Simulation summary

At the r2SCAN level, HfGaAl2 in I4/mmm shows a volume of 17.0 A^3/atom.
According to r2SCAN+rVV10, Ba2LaCu2Si2 in R-3m has a volume of 29.4 A^3/atom.